Computed values

[HISS] vacant O site near the amorphous SiO₂/monolayer MoS₂ interface, 1.8 Å into the amorphous SiO2 from interface 1 (remark: one site in one model; one charge is only metastable; includes a wider rearrangement of the stack; the same calculation in HSE06 missed its lab check): defect level (+1/0) above the valence band edge of monolayer MoS₂ = -0.43 eV
[HSE06+D3(BJ)] interstitial H near the interface of amorphous Al2O3 on monolayer MoS2, 0.3 Å into the monolayer MoS2 from interface 2, bonded to 1 O at charge +1, bonded to 1 S at charge -1 (remark: one site in one model; one charge is only metastable; includes a wider rearrangement of the stack; its depth differs with its charge; this method missed its lab check): defect level (+1/0) above the valence band edge of monolayer MoS₂ = 5.12 eV, (+1/0) charge transition level relative to the monolayer MoS₂ CBM, measured downward = -3.00 eV, thermodynamic charge-state transition energy (+1/0) measured from the valence band top of amorphous Al₂O₃ = 6.25 eV, CTL (+1/0) depth below the a-Al₂O₃ CBM = -0.81 eV, defect level (+1/-1) above the valence band edge of monolayer MoS₂ = 3.52 eV, (+1/-1) charge transition level relative to the monolayer MoS₂ CBM, measured downward = -1.40 eV
[HSE06+D3(BJ)] S on O's site near the interface of amorphous HfO2 on monolayer MoS2, 1.4 Å into the amorphous HfO2 from interface 2, at a site bonded to 3 Hf (remark: one site in one model; includes a wider rearrangement of the stack; its depth differs with its charge; this method missed its lab check): defect level (+4/+2) above the valence band edge of monolayer MoS₂ = 0.70 eV, (+4/+2) charge transition level relative to the monolayer MoS₂ CBM, measured downward = 1.42 eV, thermodynamic charge-state transition energy (+4/+2) measured from the valence band top of amorphous HfO₂ = 1.60 eV, CTL (+4/+2) depth below the a-HfO₂ CBM = 3.95 eV